Calculated properties

At the transition-state theory on r2SCAN+rVV10 level, the reaction O-H* + Ru(C6H6)(chd) → O-Ru(C6H6)(chd·H)* (Ru(C6H6)(chd) = (benzene)(1,3-cyclohexadiene)ruthenium) on OH-terminated amorphous Al2O3 (7.2 OH nm⁻²) (1.11 nm² periodic slab, gas held at 10 Pa) (remark: this method missed its lab check on sticking probabilities; a lower path may exist; includes a surface proton's move; one patch of a glass that a learned potential made; other bonds change too; the product can fall back, so it assumes a further step that takes 1 s; the slab has a lower form) shows a base-10 logarithm of the per-site net rate in s⁻¹ at 150 °C, assuming no competing reactions of -6.0, a base-10 logarithm of the per-site net rate in s⁻¹ at 250 °C, assuming no competing reactions of -7.8, a base-10 logarithm of the per-site net rate in s⁻¹ at 350 °C, assuming no competing reactions of -9.0 and a base-10 logarithm of the per-site net rate in s⁻¹ at 450 °C, assuming no competing reactions of -9.8. According to transition-state theory on ωB97M-V//r2SCAN+rVV10, the reaction Mo(CO)6 → Mo(CO)5* + CO at a full inhibitor layer of 1,3-dimethylimidazol-2-ylidene (bound by IMe + H* → C5H9N2*; 0.7 per nm²) on OH-terminated amorphous SiO2 (4.1 OH nm⁻²) (1.45 nm² periodic slab, gas held at 10 Pa) (remark: not checked against measurements; an unconfirmed saddle; one patch of a glass that a learned potential made; the slab has a lower form; with estimated vibrations) has a base-10 logarithm of the per-site net rate in s⁻¹ at 150 °C, assuming no competing reactions of -7.2, a base-10 logarithm of the per-site net rate in s⁻¹ at 250 °C, assuming no competing reactions of -5.9 and a base-10 logarithm of the per-site net rate in s⁻¹ at 350 °C, assuming no competing reactions of -4.9. According to transition-state theory on r2SCAN+rVV10, the reaction SiMe3(NMe2) → C5H14NSi* + H* (by C-H scission, on the surface's metal atoms; SiMe3(NMe2) = (dimethylamino)trimethylsilane) on (2×2) oxygen-covered Ru(0001) surface (¼ ML in threefold hcp sites) (1.01 nm² periodic slab, gas held at 10 Pa) (remark: this method missed its lab check on sticking probabilities; assumes that the H is carried off) has a base-10 logarithm of the per-site net rate in s⁻¹ at 150 °C, assuming no competing reactions of 4.4, a base-10 logarithm of the per-site net rate in s⁻¹ at 250 °C, assuming no competing reactions of 4.3, a base-10 logarithm of the per-site net rate in s⁻¹ at 350 °C, assuming no competing reactions of 4.3 and a base-10 logarithm of the per-site net rate in s⁻¹ at 450 °C, assuming no competing reactions of 4.1. At the transition-state theory on ωB97M-V//r2SCAN+rVV10 level, the reaction N-H* + HfCp(NMe2)3 → N-Hf(C5H5)(NMe2)2* + HNMe2 (HfCp(NMe2)3 = (cyclopentadienyl)tris(dimethylamido)hafnium) at a full inhibitor layer of benzenethiol (bound by PhSH + NH2* → C6H5S* + NH3; 3.4 per nm²), less one molecule per cell, on a-Si3N4 slab terminated by NH2 (4.3 nm⁻²) and NH (4.3 nm⁻²) (1.16 nm² periodic slab, gas held at 10 Pa) (remark: not checked against measurements; its edge-sharing tetrahedra may be unusually reactive; one patch of a glass that a learned potential made; the slab has a lower form; with estimated vibrations) shows a base-10 logarithm of the per-site net rate in s⁻¹ at 150 °C, assuming no competing reactions of -14.6, a base-10 logarithm of the per-site net rate in s⁻¹ at 250 °C, assuming no competing reactions of -12.8 and a base-10 logarithm of the per-site net rate in s⁻¹ at 350 °C, assuming no competing reactions of -11.6. According to transition-state theory on optB88-vdW//r2SCAN+rVV10, the reaction [C6H17N2Si]* + Ru(EtCp)2 → EtCp* + [C6H17N2Si]Ru(EtCp)* (Ru(EtCp)2 = bis(ethylcyclopentadienyl)ruthenium) at a full inhibitor layer of bis(dimethylamino)dimethylsilane (bound by SiMe2(NMe2)2 → SiC6H17N2* + ½ H2; 2.0 per nm²) on clean (110) facet of Mo (1.54 nm² periodic slab, gas held at 10 Pa) (remark: not checked against measurements; from a constrained structure, not a true saddle; the final products' energy is unknown; with estimated vibrations) has a base-10 logarithm of the per-site net rate in s⁻¹ at 150 °C, assuming no competing reactions of -51.1, a base-10 logarithm of the per-site net rate in s⁻¹ at 250 °C, assuming no competing reactions of -41.7 and a base-10 logarithm of the per-site net rate in s⁻¹ at 350 °C, assuming no competing reactions of -35.2. According to transition-state theory on rev-vdW-DF2//r2SCAN+rVV10, the reaction HfCl4 → HfCl3* + Cl* at a full inhibitor layer of 2,2,6,6-tetramethyl-3,5-heptanedione (enol) (bound by Hthd + OH* → C11H19O2* + H2O; 1.7 per nm²) on OH-terminated amorphous HfO2 (6.7 OH nm⁻²) (1.19 nm² periodic slab, gas held at 10 Pa) (remark: not checked against measurements; from a constrained structure, not a true saddle; in the adsorbed product the ligand only bridges to the surface; one patch of a glass that a learned potential made; the product can fall back, so it assumes a further step that takes 1 s; the top may be a constrained point on the way into the layer; with estimated vibrations) has a base-10 logarithm of the per-site net rate in s⁻¹ at 150 °C, assuming no competing reactions of -14.7, a base-10 logarithm of the per-site net rate in s⁻¹ at 250 °C, assuming no competing reactions of -12.1 and a base-10 logarithm of the per-site net rate in s⁻¹ at 350 °C, assuming no competing reactions of -10.5. According to transition-state theory on rev-vdW-DF2//r2SCAN+rVV10, the reaction O-[C4H12NSi]* + Ru(EtCp)2 → O-Ru(EtCp)* + [C4H12NSi]EtCp* (Ru(EtCp)2 = bis(ethylcyclopentadienyl)ruthenium) at a full inhibitor layer of bis(dimethylamino)dimethylsilane (bound by SiMe2(NMe2)2 + H* → SiC4H12N* + C2H7N; 2.3 per nm²), less one molecule per cell, on monoclinic ZrO2(-111), hydroxylated (4.5 bridging OH per nm²) (1.33 nm² periodic slab, gas held at 10 Pa) (remark: not checked against measurements; from a constrained structure, not a true saddle; the final products' energy is unknown; with estimated vibrations) has a base-10 logarithm of the per-site net rate in s⁻¹ at 150 °C, assuming no competing reactions of -69.6, a base-10 logarithm of the per-site net rate in s⁻¹ at 250 °C, assuming no competing reactions of -56.7 and a base-10 logarithm of the per-site net rate in s⁻¹ at 350 °C, assuming no competing reactions of -47.8. At the transition-state theory on rev-vdW-DF2//r2SCAN+rVV10 level, the reaction Ru(tmm)(CO)3 → Ru(tmm)(CO)2* + CO* (Ru(tmm)(CO)3 = tricarbonyl(trimethylenemethane)ruthenium) at a full inhibitor layer of hexanethiol (bound by HexSH → C6H13S* + ½ H2; 6.1 per nm²) on bare Cu(111) (1.48 nm² cell, gas at 10 Pa) (remark: not checked against measurements; a surface atom is drawn up, over an unknown barrier; from a constrained structure, not a true saddle; the final products' energy is unknown; with estimated vibrations) shows a base-10 logarithm of the per-site net rate in s⁻¹ at 150 °C, assuming no competing reactions of -103.1, a base-10 logarithm of the per-site net rate in s⁻¹ at 250 °C, assuming no competing reactions of -83.5 and a base-10 logarithm of the per-site net rate in s⁻¹ at 350 °C, assuming no competing reactions of -70.2. According to transition-state theory on optB88-vdW//r2SCAN+rVV10, the reaction Mo(CO)6 → Mo(CO)5* + CO* on clean (110) facet of W (1.13 nm² periodic slab, gas held at 10 Pa) (remark: r2SCAN+rVV10 missed its lab check on sticking probabilities; from a constrained structure, not a true saddle; the adsorbed molecule has a nearly broken bond; with estimated vibrations) has a base-10 logarithm of the per-site net rate in s⁻¹ at 150 °C, assuming no competing reactions of 4.2, a base-10 logarithm of the per-site net rate in s⁻¹ at 250 °C, assuming no competing reactions of 4.1, a base-10 logarithm of the per-site net rate in s⁻¹ at 350 °C, assuming no competing reactions of 4.1 and a base-10 logarithm of the per-site net rate in s⁻¹ at 450 °C, assuming no competing reactions of 4.0. At the transition-state theory on r2SCAN+rVV10 level, the reaction [C5H7O2]* + Mo(MeCp)(CO)2(NO) → [C5H7O2]Mo(MeCp)(CO)(NO)* + CO (Mo(MeCp)(CO)2(NO) = dicarbonyl(methylcyclopentadienyl)(nitrosyl)molybdenum) at a full inhibitor layer of acetylacetone (enol) (bound by Hacac → C5H7O2* + ½ H2; 3.4 per nm²), less one molecule per cell, on bare TiN(100) (1.78 nm² cell, gas at 10 Pa) (remark: not checked against measurements; an unconfirmed saddle; other bonds change too; with estimated vibrations) shows a base-10 logarithm of the per-site net rate in s⁻¹ at 150 °C, assuming no competing reactions of -20.5, a base-10 logarithm of the per-site net rate in s⁻¹ at 250 °C, assuming no competing reactions of -17.2 and a base-10 logarithm of the per-site net rate in s⁻¹ at 350 °C, assuming no competing reactions of -14.9.